Simulation summary

[PBEsol] ZrAuIn (F-43m), Cd substituting for In, 1 in 8 (remark: doubtful): net spin magnetic moment per cell = 0.364 μ_B, maximum site-projected spin moment = 0.044 μ_B
[r²SCAN+D3(BJ)-ATM] As4K7Nb (Pmn2_1, No. 31), K-site Ca (3-fold site), 1 in 14: net spin magnetic moment per cell = 1 μ_B, maximum site-projected spin moment = 0.185 μ_B